First-principles data

hybrid DFT (HSE06) run on wurtzite AlN (P63mc), Si on Al's site, in its lowest form at each charge (remark: not checked against measurements) finished: relaxation volume in charge state +1 with the Fermi level at the valence band maximum = -3.4 Å^3, relaxation volume for q = +1, EF at the CBM = 3.6 Å^3, biaxial strain coefficient of the formation energy ((001) plane, tensile strain positive) in charge state +1, Fermi energy at the valence-band maximum = 176 meV/%, ∂E_form/∂ε for [100] uniaxial loading with free lateral relaxation, tensile strain positive, charge +1, Fermi energy at the VBM = 62 meV/%
DD-r2SCAN run on 3C-SiC (F-43m), Cu on Si's site, in its lowest form at each charge (remark: the spin is unsure; not checked against measurements) finished: relaxation volume in charge state +1 with the Fermi level at the valence band maximum = 2.8 Å^3, relaxation volume for q = +1, EF at the CBM = 2.5 Å^3, biaxial strain coefficient of the formation energy ((001) plane, tensile strain positive) in charge state +1, Fermi energy at the valence-band maximum = -55 meV/%, dE_f/dε for uniaxial stress ∥ [110] (ε > 0 in tension, q = +1, EF = E_VBM, min. over orientations) = -52 meV/%, max ∂E_form/∂ε for [110] uniaxial stress, tension positive, maximum taken over orientations, charge state q = +1, εF = VBM = -6 meV/%
DD-r2SCAN run on monoclinic HfO2, yttrium-for-hafnium substitution (YHf), lowest formation energy configuration for each q (remark: not checked against measurements) finished: relaxation volume in charge state -1 with the Fermi level at the valence band maximum = 7.9 Å^3, relaxation volume for q = -1, EF at the CBM = 6.7 Å^3, biaxial strain coefficient of the formation energy ((001) plane, tensile strain positive) in charge state -1, Fermi energy at the valence-band maximum = -160 meV/%, ∂E_form/∂ε for [100] uniaxial loading with free lateral relaxation, tensile strain positive, charge -1, Fermi energy at the VBM = -85 meV/%
hybrid DFT (HSE06) run on diamond cubic Si (Fd-3m), cadmium on a lattice site (CdSi), lowest formation energy configuration for each q finished: relaxation volume in charge state -1 with the Fermi level at the valence band maximum = 10.1 Å^3, relaxation volume for q = -1, EF at the CBM = 13.0 Å^3, biaxial strain coefficient of the formation energy ((001) plane, tensile strain positive) in charge state -1, Fermi energy at the valence-band maximum = -78 meV/%, dE_f/dε for uniaxial stress ∥ [110] (ε > 0 in tension, q = -1, EF = E_VBM, min. over orientations) = -63 meV/%, max ∂E_form/∂ε for [110] uniaxial stress, tension positive, maximum taken over orientations, charge state q = -1, εF = VBM = -10 meV/%
DFT (r2SCAN) run on alpha-Al2O3 (R-3c), Br on O's site, in its lowest form at each charge (remark: not checked against measurements) finished: relaxation volume in charge state +1 with the Fermi level at the valence band maximum = 16.6 Å^3, relaxation volume for q = +1, EF at the CBM = 24.6 Å^3, biaxial strain coefficient of the formation energy ((001) plane, tensile strain positive) in charge state +1, Fermi energy at the valence-band maximum = -322 meV/%, dE_f/dε for uniaxial stress ∥ [100] (ε > 0 in tension, q = +1, EF = E_VBM, min. over orientations) = -136 meV/%, max ∂E_form/∂ε for [100] uniaxial stress, tension positive, maximum taken over orientations, charge state q = +1, εF = VBM = -103 meV/%
DFT (r2SCAN) run on InGaZnO4 (P2/m), Mn on Ga's site, with its cations ordered, in its lowest form at each charge (remark: not checked against measurements) finished: relaxation volume in charge state -1 with the Fermi level at the valence band maximum = 4.3 Å^3, relaxation volume for q = -1, EF at the CBM = 1.1 Å^3
DFT-PBEsol run on α-GaN, tantalum interstitial (Ta(i)), lowest-energy structure on the migration pathway (remark: a rival form or path lies close; not checked against measurements) finished: relaxation volume in charge state +2 with the Fermi level at the valence band maximum = 22.7 Å^3, relaxation volume for q = +2, EF at the CBM = 33.9 Å^3
DFT (r2SCAN) run on NiAl (Pm-3m), O migration by the interstitial mechanism, at the highest saddle for diffusion in three dimensions, O next to 3 Al and 2 Ni (remark: rough, from a coarse k-mesh) finished: trace of the relaxation volume tensor = 9.9 Å^3